DFT results

4H-SiC in P63mc, vacancy of Si, 4H polytype, charge -2, spin 1, on the quasi-cubic site of Si, about Cs symmetry | r²SCAN on HSE06 geometries (remark: such values missed their lab check; not fully relaxed; not corrected for spin contamination) | spin-spin contribution to the zero-field splitting D 1947 MHz | spin-spin ZFS parameter abs(E_SS) 164 MHz